compound  space group  case  theory  result
K2PbSiTe4  C2/m  aluminum-for-silicon substitution, 16.7% Al  LDA  density of states within about 0.4 eV of the Fermi level 0.490 states/eV per atom
PtPdSe2S2  P-1  -  rev-vdW-DF2  lattice constant a 5.600 Å; lattice constant b 5.706 Å; lattice constant c 7.939 Å
PtNiGe2  Pmn21  (100) surface, 5.4 Å film  PET-MAD-S 1.6 (machine-learned potential)  surface energy 1.36 J/m2
Be2Al3GaO8  Pm  -  PBE  hole mass (harmonic mean over directions) 2.530 m_e; shear modulus (Hill average) 61.49 GPa; Young's modulus (Hill average) 162.8 GPa; highest zone-centre vibration of the computed cell 870.7 cm⁻¹; energy of mixing from BeGa2O4 and BeAl2O4 in the P21/m structure 6.118 meV/atom; Poisson's ratio (Hill average) 0.323